Simulation summary

[r²SCAN+rVV10] SrCa2Zn3 in No. 123, (110) surface plane, 7.8 Å thick film: density of states within about 0.2 eV of the Fermi energy = 0.818 states/eV per atom
[DFT-LDA] Ag3ZnIn8 in No. 221, (111) surface plane, 11.3 Å thick film (remark: doubtful): density of states within about 0.2 eV of the Fermi energy = 0.432 states/eV per atom